First-principles data

According to HSE06, CuAlO2 [Pna21] has a lowest zone-centre optic mode frequency (negative when imaginary) of 42.70 cm^-1.
According to r2SCAN, Mg$_{2}$SiGeSe$_{6}$ [R3] has a lowest zone-centre optic mode frequency (negative when imaginary) of 94.80 cm^-1.
According to rVV10, ZrSeTe [C2/m] (-1.6% uniaxial strain along [100]) has a lowest zone-centre optic mode frequency (negative when imaginary) of 62.56 cm^-1.
According to rVV10, ZrSeS$_{4}$ [P2/m] has a lowest zone-centre optic mode frequency (negative when imaginary) of -82.57 cm^-1.
At the PBEsol level, Sr$_{2}$Ge$_{4}$Sb$_{3}$As [Cm] (at the lattice parameters of Sr$_{2}$Sn$_{4}$Sb$_{3}$As) shows a lowest zone-centre optic mode frequency (negative when imaginary) of 23.45 cm^-1.
According to r2SCAN+D3(BJ), Ca$_{3}$PBr$_{3}$ [Pm$\bar{3}$m] has a lowest zone-centre optic mode frequency (negative when imaginary) of 43.68 cm^-1, an average high-frequency dielectric constant of 4.505, a directionally averaged long-wavelength refractive index of 2.123 and a birefringence Δn (n$_{e}$ − n$_{o}$) of 0.000.
At the Stillinger-Weber (force field) level, ZnCd3SSe2Te [Cm] (+3% uniaxial strain along [010]) shows a lowest zone-centre optic mode frequency (negative when imaginary) of 67.12 cm^-1.
At the HSE03 level, Nb$_{6}$RhAu [Pm$\bar{3}$] shows a lowest zone-centre optic mode frequency (negative when imaginary) of 66.54 cm^-1.
According to PET-OMAD-S (machine-learned potential), Sn$_{2}$Se$_{3}$S [Fmm2] has a lowest zone-centre optic mode frequency (negative when imaginary) of -89.24 cm^-1.
According to HISS, NaCl-type indium monotelluride (-3% [111] uniaxial strain) has a lowest zone-centre optic mode frequency (negative when imaginary) of 74.09 cm^-1.
According to EAM (force field), L12 Fe$_{3}$Pt [Pm$\bar{3}$m] has a lowest zone-centre optic mode frequency (negative when imaginary) of 144.6 cm^-1.
At the r2SCAN level, HfMoGe$_{4}$ [C2/m] shows a lowest zone-centre optic mode frequency (negative when imaginary) of 126.8 cm^-1.
According to LDA, TeAsBr [P3m1] has a lowest zone-centre optic mode frequency (negative when imaginary) of 87.68 cm^-1.
According to PET-MAD-S 1.6+D3(BJ) (machine-learned potential), NaAgTe [Cmme] has a lowest zone-centre optic mode frequency (negative when imaginary) of 31.63 cm^-1.
According to PBEsol, Y2Sc3In2N7 [R3m] (-1.5% biaxial strain in the (0001) plane) has a lowest zone-centre optic mode frequency (negative when imaginary) of 63.95 cm^-1.
At the r2SCAN level, Cd$_{2}$Fe$_{3}$Si [R$\bar{3}$m] shows a lowest zone-centre optic mode frequency (negative when imaginary) of 111.9 cm^-1.
At the PBEsol level, Rb$_{2}$PdOSe [Imm2] shows a lowest zone-centre optic mode frequency (negative when imaginary) of 49.76 cm^-1 and a directionally averaged long-wavelength refractive index of 2.353.
According to PET-MAD-S 1.6 (machine-learned potential), HfNb2Mo3 [Amm2] has a lowest zone-centre optic mode frequency (negative when imaginary) of 101.3 cm^-1.
At the PBEsol level, Ti3MoAl2 [P-3m1] shows a lowest zone-centre optic mode frequency (negative when imaginary) of 141.0 cm^-1.
According to r2SCAN, PbTiF6 [Fm-3m] (+1.5% uniaxial strain along [001]) has a lowest zone-centre optic mode frequency (negative when imaginary) of -27.21 cm^-1, an average high-frequency dielectric constant of 2.367, a directionally averaged long-wavelength refractive index of 1.538 and a birefringence Δn (n$_{e}$ − n$_{o}$) of -0.002.
According to PET-OMat-S (machine-learned potential), MgPb2SnS4 [C2/m] has a lowest zone-centre optic mode frequency (negative when imaginary) of 47.59 cm^-1.
At the PBEsol level, GeSi$_{2}$ [P$\bar{3}$m1] shows a lowest zone-centre optic mode frequency (negative when imaginary) of 73.75 cm^-1, a lattice thermal conductivity at 300 K, averaged over x, y and z of 65.77 W/mK, a phonon thermal conductivity perpendicular to the c-axis at 300 K of 71.43 W/mK, a c-axis component of the lattice thermal conductivity tensor at 300 K of 54.47 W/mK and a κ$_{l}$,avg (300 K, no isotope scattering) of 74.83 W/mK.
According to PET-OMat-S (machine-learned potential), AlBP2 [R3m] (+2% uniaxial strain along [0001]) has a lowest zone-centre optic mode frequency (negative when imaginary) of 163.3 cm^-1, a lattice thermal conductivity at 300 K, averaged over x, y and z of 59.76 W/mK, a phonon thermal conductivity perpendicular to the c-axis at 300 K of 57.07 W/mK, a c-axis component of the lattice thermal conductivity tensor at 300 K of 65.13 W/mK and a κ$_{l}$,avg (300 K, no isotope scattering) of 60.55 W/mK.
According to PET-MAD-S 1.6 (machine-learned potential), Ga$_{5}$AlP$_{4}$As$_{2}$ [P3m1] has a lowest zone-centre optic mode frequency (negative when imaginary) of 40.81 cm^-1, a lattice thermal conductivity at 300 K, averaged over x, y and z of 28.25 W/mK, a phonon thermal conductivity perpendicular to the c-axis at 300 K of 32.99 W/mK, a c-axis component of the lattice thermal conductivity tensor at 300 K of 18.77 W/mK and a κ$_{l}$,avg (300 K, no isotope scattering) of 29.01 W/mK.
At the LDA level, CdZn$_{2}$Te$_{3}$ [P3m1] shows a lowest zone-centre optic mode frequency (negative when imaginary) of 31.12 cm^-1.
At the PBEsol level, CoBiS [Pmn21] shows a lowest zone-centre optic mode frequency (negative when imaginary) of 85.31 cm^-1.
According to HISS, CaCu$_{2}$SiP [I4mm] has a lowest zone-centre optic mode frequency (negative when imaginary) of 109.3 cm^-1.
At the PBEsol level, Pb$_{2}$GeSi$_{5}$ [P3m1] (remark: metallic, and in good metals electrons carry most of the heat; the lattice part leaves out scattering by electrons, so may be too high) shows a lowest zone-centre optic mode frequency (negative when imaginary) of 29.74 cm^-1, a lattice thermal conductivity at 300 K, averaged over x, y and z of 11.14 W/mK, a phonon thermal conductivity perpendicular to the c-axis at 300 K of 14.13 W/mK, a c-axis component of the lattice thermal conductivity tensor at 300 K of 5.158 W/mK and a κ$_{l}$,avg (300 K, no isotope scattering) of 11.62 W/mK.
At the LDA level, Y2AuO2 [I4/mmm] shows a lowest zone-centre optic mode frequency (negative when imaginary) of 62.81 cm^-1.
At the rVV10 level, Hf$_{2}$GeS$_{4}$Se$_{2}$ [Cm] (-1% [010] uniaxial strain) shows a lowest zone-centre optic mode frequency (negative when imaginary) of -48.78 cm^-1.
At the HSE06 level, MgYNi4 [F-43m] shows a lowest zone-centre optic mode frequency (negative when imaginary) of 139.8 cm^-1.
At the rVV10 level, ZrTe2 [R-3m] (at 1.5 GPa) shows a lowest zone-centre optic mode frequency (negative when imaginary) of 96.01 cm^-1.